First-principles data

When an O vacancy with added 2 H near the interface of nitrided SiO2 on the polar faces of 4H-SiC (0.9 Å into the amorphous SiO2 from interface 1, the Si face, (0001), of 4H-SiC against nitrided SiO2) is calculated with HISS (remark: one site in one model; a metastable level in HSE06; the passivant doesn't stay bonded at the defect; the same calculation in HSE06 missed its lab check), the trap energy ET − EV for the +4/+3 transition, with EV of 4H-SiC is 0.09 eV. We ran r²SCAN on HSE06 geometries on substitutional iron on the gallium site neighboring a nitrogen vacancy defect in gallium nitride (GaN) (charge +3, spin 5/2, about C3v symmetry, nucleus: Ga with 4 N at 1.93 to 1.97 Å, 3.29 Å from the atom with the most spin, mean of 6 alike) (remark: the isotropic part lacks core polarization; in a test radical the isotropic part was over 25% off the all-electron value) and found that its isotropic hyperfine parameter a(⁶⁹Ga) is 11.3 MHz and its anisotropic part (A∥ − a_iso)/2 of the ⁶⁹Ga hyperfine interaction is 1.39 MHz. When HCO* → CO* + H* on the Mo/Si-terminated (110) surface of tetragonal MoSi2 is calculated with rev-vdW-DF2 (remark: this method missed its lab check), the activation energy from the adsorbed reactant is 1.04 eV. When a Zn atom (bonded to 4 O; 3.94 Å from the defect) at an O vacancy holding one H (charge -1; as H on metal; the missing O was bonded to 2 In and 1 Ga; nearest metals Ga at 1.7 Å, In at 2.6 Å, Ga at 3.2 Å, Zn at 3.3 Å and In at 3.5 Å) in amorphous InGaZnO4 of low density (4.75 g/cm³) is calculated with DFT (r2SCAN) (remark: not checked against measurements; a learned potential made the glass; it may ionize in a larger cell; metals trap two of the electrons, and in HSE06 such forms are almost never as stable as charge +1; without the cell's charged background, about 0.2 eV higher per unit of positive charge; with the core hole its sign may differ), the Zn 1s binding energy shift in the initial-state approximation, relative to the Zn mean in the pristine film is 0.27 eV and the Zn 1s binding energy shift in the initial-state approximation, relative to the same atom without the defect is -0.07 eV. We ran PBEsol + defect scattering theory on a substitutional aluminum atom in tantalum (Ta) (No. 229) and found that its residual resistivity per atomic percent in the dilute limit is 5.17 μΩ cm per at.%. We ran r²SCAN + defect scattering theory on a substitutional cobalt atom in ruthenium (Ru) (No. 194) (remark: it's magnetic in only some functionals) and found that its orientationally averaged specific residual resistivity (dilute limit) is 2.04 μΩ cm per at.%, its a-axis residual resistivity per atomic percent in the dilute limit is 2.21 μΩ cm per at.% and its specific residual resistivity along the c axis (dilute limit) is 1.71 μΩ cm per at.%. When an O atom (bonded to 3 In; 2.56 Å from the defect) at an O vacancy holding one H (charge -1; as H on metal; the missing O was bonded to 3 In; nearest metals In at 1.5 Å, In at 2.1 Å, In at 2.4 Å, Zn at 2.4 Å and In at 3.6 Å) in amorphous indium-zinc oxide (2:1 In:Zn) is calculated with DFT (r2SCAN) (remark: not checked against measurements; a learned potential made the glass; it may ionize in a larger cell; metals trap two of the electrons, and in HSE06 such forms are almost never as stable as charge +1; includes a lasting rearrangement of the glass; without the cell's charged background, about 0.2 eV higher per unit of positive charge; with the core hole its sign may differ), the O 1s binding energy shift in the initial-state approximation, relative to the O mean in the pristine film is -0.50 eV and the O 1s binding energy shift in the initial-state approximation, relative to the same atom without the defect is -0.34 eV. When ligand dissociation Cu(CH3CH(CH2)CH3)* → Cu* + CH3CH(CH2)CH3* on the Al-terminated (001) face of θ-CuAl2 is calculated with r²SCAN+rVV10//rev-vdW-DF2 (remark: this method puts whole depositions too far uphill; the surface itself rearranges), the reaction energy for separately adsorbed reactants and products is -0.14 eV. When substitutional fluorine on the carbon site in 4H-silicon carbide (No. 186) (4H polytype, charge 0, spin 1/2, on the quasi-cubic site of C, about Cs symmetry, nucleus: F with 1 Si at 1.65 Å, part of the defect, 2.27 Å from the atom with the most spin) is calculated with hybrid DFT (HSE06) (remark: in a test radical the isotropic part was over 25% off the all-electron value), the ¹⁹F hyperfine A-tensor eigenvalue with the smallest absolute value is 144 MHz, the intermediate-magnitude principal value of the ¹⁹F hyperfine tensor is 145 MHz, the largest-magnitude ¹⁹F HFC tensor principal component is 192 MHz and the core spin-polarization component of the ¹⁹F isotropic HFCC is -7.21 MHz. When the germanium–vacancy pair in silicon (Si) (N↑ − N↓ equivalent to 0 μB at q = 0 and 1 μB at q = -1, higher-lying local minimum at q = -1) is calculated with hybrid DFT (HSE06) (remark: the spin is unsure; such barriers missed their lab check, and real ones can be far lower), the Marcus barrier for electron capture in charge state 0 is 0.05 eV and the ΔEb for h⁺ capture (Marcus), initial charge state -1 is 0.39 eV. We ran DFT (r2SCAN) on a Zn atom (neighbours O at 1.89, 2.03, 2.05 and 2.08 Å; nearest metal Ga at 3.01 Å; 4.73 Å from the defect) at an O vacancy (charge +1; the missing O was bonded to 3 Ga; nearest metals Ga at 1.7 Å, Ga at 1.7 Å, Zn at 3.1 Å, Ga at 3.3 Å and Zn at 3.3 Å) in amorphous oxide with a metal composition of In:Ga:Zn = 1:3:2 (remark: not checked against measurements; a learned potential made the glass; the isotropic part lacks core polarization; this form is never the stable one in HSE06) and found that its contact hyperfine coupling to the Zn-67 nucleus is 14.3 MHz, its smallest-magnitude ⁶⁷Zn A-tensor principal component is 13.8 MHz, its principal value of A(⁶⁷Zn) with the second-largest magnitude is 13.9 MHz and its largest-magnitude principal value of the ⁶⁷Zn hyperfine tensor is 15.2 MHz. We ran ωB97M-V/SMD//B3LYP-D4 on the second intermediate (INT2) in Si-N bond cleavage by HF2⁻(aq) in silicon nitride represented by the cluster Si(NH2)(OH)2-NH2 (3 further explicit waters, etchant at 1 mol/L, associative path; at this point: adduct) and found that its bond order (Wiberg) of the Si–N linkage to the departing fragment is 0.40, its q_IAO(central Si) is 1.86 e, its IAO partial charge of the leaving nitrogen atom is -0.77 e and its WBI(Si–F, new bond) is 0.48. When the gas-phase reaction HfI4 + Si(OSiH3)3 → HfI3 + SiI(OSiH3)3 (second reactant: a molecular model of an E′ centre, which is a threefold Si with an unpaired electron; surface modeled: silica) is calculated with CCSD(T)//ωB97X-D3(BJ) (remark: not checked against measurements; strong spin-orbit coupling is left out), the heat of reaction ΔH at 298 K is 11.1 kJ/mol. When the gas-phase dissociation InCl2(Me-amd) → InCl2 + Me-amd (Me-amd: N,N'-dimethylacetamidinato) is calculated with ωB97M-V//ωB97X-D3(BJ) (remark: not checked against measurements), the energy required to break the bond at T = 0 K is 3.53 eV. We ran rev-vdW-DF2 on the reaction CCHCHCHCC* → CCHCHCHC* + C* on Rh(211) (remark: not checked against measurements) and found that its reaction energy for separately adsorbed reactants and products is -0.65 eV. When titanium-doped tetragonal-phase Hf0.5Zr0.5O2 (P42/nmc), doping level 6.25% of cation sites (on a (001) polar-phase template at -1% epitaxial strain, in its own energetically favored orientation, one Hf15Zr15Ti2O64 quasirandom configuration) is calculated with DFT (LDA) (remark: not checked against measurements), the ε∞ (mean) is 5.49. When interstitial O in an amorphous SiO2 stack with Mo(110) electrodes on both sides and 1.8 extra O per nm² (d = 1.4 Å from the electrode's outermost plane, interface 2, 8.9×10¹³ cm^-2) is calculated with LAK (remark: one site in one model), the electrons donated by the defect to the electrode (Bader) is 0.29 and the Bader charge on O is -1.53 e. When a polycrystalline C11b WSi2 interconnect line with a 1 nm nonconducting liner (trench twice as deep as wide, 295 K, diffuse walls, grain length three times the conductor's width) is calculated with PBEsol + SOC + a Boltzmann-Landauer line model (remark: not checked against measurements; some of the line model's inputs missed their lab checks; the grain boundaries' resistance may depend on the cell; the grain boundaries' resistance may not be converged; another form of a grain boundary would change it), the R/L at 12 nm trench width is 4530 Ω/μm. When the aqueous cleavage of the B-N bond of B(OH)2-NHBH2 (a cluster model of boron nitride) by OH⁻ (associative pathway, 3 additional explicit waters, etchant concentration 1 mol/L) is calculated with DLPNO-CCSD(T)/CBS//B3LYP-D4 plus ωB97M-V/SMD solvation (remark: this method missed its lab check; the change with temperature is unreliable), the log10 of the per-bond transition state theory rate in s⁻¹ at 80 °C in 1 M etchant is -0.3. When a C atom (in C4H12NSi; bonded to 3 H and N; one of 2 alike) of the adsorbed product of the step O-H* + SiMe2(NMe2)2 → O-SiMe2(NMe2)* + HNMe2 on amorphous SiO2 with 4.1 OH per nm² (coverage 0.69 per nm²) is calculated with r²SCAN ΔSCF on r²SCAN+rVV10 geometries (remark: its lab check passed, but had no case like this; one small patch, and a learned potential made the glass; the surface is metastable, as it has a lower form; the product may have lower forms), the C 1s XPS peak position on a binding-energy scale zeroed at the adsorbate-free surface's vacuum level and calibrated with one measured line is 291.25 eV. We ran r²SCAN + Boltzmann transport with electron-phonon scattering on NbPd2 (No. 71) (lattice constants ordered as a < b < c) (remark: this method missed its lab check on Hall coefficients for a constant mean free path; so anisotropic that a polycrystal's value can lie far from the mean) and found that its ordinary low-field Hall coefficient RH for B ∥ a at 295 K (negative for electrons) is 0.540 ×10⁻¹⁰ m³/C, its low-field ordinary Hall constant at 295 K for a field applied along the b direction (positive if hole-like) is -0.383 ×10⁻¹⁰ m³/C, its RH (ordinary, B → 0, B ∥ c, T = 295 K, negative if electron-like) is 1.25 ×10⁻¹⁰ m³/C, its ordinary Hall effect (OHE) coefficient averaged over orientations at 295 K (weak field, negative for electrons) is 0.468 ×10⁻¹⁰ m³/C and its μ_Hall (295 K, e-ph scattering only, from direction-averaged quantities) is 3.8 cm2/V·s. When the gas-phase reaction AlH(CH3)F → AlF + CH4 is calculated with ωB97M(2)//PBE0-D3(BJ) (remark: the same calculation in ωB97M-V missed its lab check on main-group barriers), the activation enthalpy at 298 K (one step) is 362.8 kJ/mol. When gaseous SbCl3(OH2) (name: aquatrichloroantimony) is calculated with ωB97M-V without VV10//ωB97X-D3(BJ), the electric dipole moment is 3.20 D. We ran rev-vdW-DF2//r²SCAN+rVV10 on pyridine adsorbed on a free monolayer of MoS2, with one top S in 16 missing (not dissociated, surface concentration 0.72E14 cm-2) (remark: not checked against measurements) and found that its adsorption energy (negative if bound) is -0.45 eV.